Simulation summary

| crystal | symmetry | system | theory | surface energy γ [J/m2] |
|---|---|---|---|---|
| Ru4NbY3 | P4/mmm, No. 123 | (1 1 0) face, thickness t = 9.3 Å | DFT-r2SCAN | 1.7 |
| Ba2PI | R-3m, No. 166 | (11-20) face, thickness t = 4.7 Å | MACE-MPA-0 (machine-learned potential) | 0.4 |